Computed values

* hexagonal TaSc2B6 (P6/mmm): r²SCAN+rVV10 formation energy -1.0 eV atom⁻¹
* orthorhombic CoHo5Sb2 (Pnma): r²SCAN+rVV10 (remark: 4f moments left out; the magnetic order is undecided) net magnetization 0.0 μ_B/atom
* Nb2AlC MAX phase (P63/mmc), (10-11) surface: GGA-PBEsol specific surface energy 2.6 J/m²
* monoclinic Sc5O2 (C2/c): DFT-LDA G 61 GPa, E 155 GPa